Simulation summary

Compound  Space group  System  Method  Remark  Result
Sn2Ge3  #8  Ge_Sn⁰ center (site 1 of 4), simulation box of 30 atoms  HISS  -  electronic DOS in a window of about ±0.4 eV centered on the Fermi energy 0.030 states/eV per atom
V6MoFe  #123  v_V⁰ center (site 1 of 3), simulation box of 32 atoms  DFT-HSE06  -  electronic DOS in a window of about ±0.4 eV centered on the Fermi energy 0.714 states/eV per atom
Ni4AuGa3  #123  -  DFT-r2SCAN  -  electronic DOS in a window of about ±0.4 eV centered on the Fermi energy 0.480 states/eV per atom
Ni4Ga3Ge  R3  neutral Ga-on-Ni antisite (next to 6 Ga, 1 Ge and 6 Ni), 32-atom cell  SOGGA  -  electronic DOS in a window of about ±0.4 eV centered on the Fermi energy 0.339 states/eV per atom
Mo2C  #162  Au_Mo center, Au doping level: 5.56%  DFT-PBEsol  -  electronic DOS in a window of about ±0.4 eV centered on the Fermi energy 0.604 states/eV per atom
L21 VNi2Al  -  -  r²SCAN+rVV10  -  electronic DOS in a window of about ±0.4 eV centered on the Fermi energy 0.917 states/eV per atom
IrCoNi2Al4  #166  V_Ir⁰ center, simulation box of 32 atoms  DFT-PBEsol  -  electronic DOS in a window of about ±0.4 eV centered on the Fermi energy 0.491 states/eV per atom; spin polarisation of the electronic states near the Fermi level -5.72 %; M_tot per cell 2.22 μ_B; highest spin moment of any atom 0.468 μ_B
Ti5MoC4Si2  #156  -  DFT-PBEsol  -  electronic DOS in a window of about ±0.4 eV centered on the Fermi energy 0.315 states/eV per atom
ScCu5Ga7  C2  -  r²SCAN+D3(BJ)-ATM  -  electronic DOS in a window of about ±0.4 eV centered on the Fermi energy 0.250 states/eV per atom
Sc4AgAl3  Pmmm  neutral Sc-on-Al antisite (site 1 of 2), 32-atom cell  DFT (LDA)  -  electronic DOS in a window of about ±0.4 eV centered on the Fermi energy 0.848 states/eV per atom
Pt3B  #182  -  SCAN  -  electronic DOS in a window of about ±0.4 eV centered on the Fermi energy 0.408 states/eV per atom
MgLa2CoC  #123  Si_C center, substituted fraction x = 1/6  DFT (LDA)  -  electronic DOS in a window of about ±0.4 eV centered on the Fermi energy 0.691 states/eV per atom
FeNi14Si  #123  H_i⁰ center, simulation box of 32 atoms  DFT-PBEsol  -  electronic DOS in a window of about ±0.4 eV centered on the Fermi energy 1.254 states/eV per atom; spin polarisation of the electronic states near the Fermi level -41.90 %; M_tot per cell 17.09 μ_B; highest spin moment of any atom 2.718 μ_B
GeSi3C3Sn  #156  V_C⁰ center (site 2 of 6), simulation box of 48 atoms  DFT-HSE06  -  electronic DOS in a window of about ±0.4 eV centered on the Fermi energy 0.100 states/eV per atom
Ta5AlSi2  #140  Ta_Al⁰ center, simulation box of 32 atoms  DFT-r2SCAN  -  electronic DOS in a window of about ±0.4 eV centered on the Fermi energy 0.344 states/eV per atom
TiNi4Cu  F-43m  Hf substituting for Ti, 1 in 4  r²SCAN+SOC  -  electronic DOS in a window of about ±0.4 eV centered on the Fermi energy 0.688 states/eV per atom
cubic Laves phase LaAl2  #227  Ge_Al center, substituted fraction x = 1/16  DFT-PBEsol  -  electronic DOS in a window of about ±0.4 eV centered on the Fermi energy 0.622 states/eV per atom
W5MoAlNi  #25  -  DFT (LDA)  -  electronic DOS in a window of about ±0.4 eV centered on the Fermi energy 0.674 states/eV per atom
α-Ti  #194  Sr_Ti center, Sr doping level: 3.12%  DFT (LDA)  -  electronic DOS in a window of about ±0.4 eV centered on the Fermi energy 1.363 states/eV per atom
CaY2Cu  P4/mmm  neutral Cu vacancy, 32-atom cell  HISS  -  electronic DOS in a window of about ±0.4 eV centered on the Fermi energy 0.729 states/eV per atom
HfWTi2O8  C2  neutral Hf interstitial, 36-atom cell  DFT-HSE06  doubtful: the cells may be in different spin or electronic states, so their differences needn't come from the stated change  electronic DOS in a window of about ±0.4 eV centered on the Fermi energy 0.064 states/eV per atom; spin polarisation of the electronic states near the Fermi level 85.19 %; highest spin moment of any atom 0.681 μ_B
alpha′-Ag3In  -  Li_In center, substituted fraction x = 1/8  r²SCAN+rVV10+SOC  -  electronic DOS in a window of about ±0.4 eV centered on the Fermi energy 0.274 states/eV per atom
ScNi4As2  #136  V_Ni⁰ center, simulation box of 28 atoms  DFT-HSE06  -  electronic DOS in a window of about ±0.4 eV centered on the Fermi energy 0.493 states/eV per atom
Cr2Ir9Ni  P4/mmm  neutral Cr vacancy, 48-atom cell  DFT-r2SCAN  doubtful  electronic DOS in a window of about ±0.4 eV centered on the Fermi energy 0.866 states/eV per atom; spin polarisation of the electronic states near the Fermi level 18.93 %; M_tot per cell 1.502 μ_B; highest spin moment of any atom 2.416 μ_B